With optB88-vdW on rev-vdW-DF2 geometries, we obtain for an ordered monolayer of the alkyne C20H38 (R-C≡CH → RCC* + ½ H2, R = octadecyl) on clean W(110) (coverage 4.04 molecules nm⁻², 2 per surface cell) (remark: not checked against measurements; noisy by about 0.05 eV) a bare-surface work function Φ_0 of 5.06 eV.

Calculations on an ordered monolayer of the thiol C12H10S (R-SH → RS* + ½ H2, R = biphenyl-4-yl) on clean Mo(110) (coverage 3.58 molecules nm⁻², 1 per surface cell) with optB88-vdW on rev-vdW-DF2 geometries (remark: not checked against measurements; noisy by about 0.05 eV) yield a bare-surface work function Φ_0 of 4.85 eV.